Calculated properties

crystal & space group & system & method & remark & result \\
\hline
HfP2S6 & Fdd2 & Se on S's site, site 16b at 0.01 0.23 0.17, in the growth that favours it most & r²SCAN+rVV10 with HSE06 band edges & further charges may be stable & defect formation energy at mid-gap -0.01 eV \\
tetragonal PTO & - & Co-for-Ti substitution (Co$_{Ti}$) & r²SCAN with HSE06 band edges & - & zero-phonon line (ZPL) for hole capture at q = -2 1.64 eV; relaxation energy for hole capture in charge state -2 0.86 eV; mean phonon energy E$_{ph}$ for capture of a hole by the -2 charge state 59 meV; Huang–Rhys factor S (lower bound, hole capture, q = -2) 14.6; classical hole capture barrier (q = -2) 0.18 eV; PL peak position for radiative hole capture by the -2 charge state 0.78 eV \\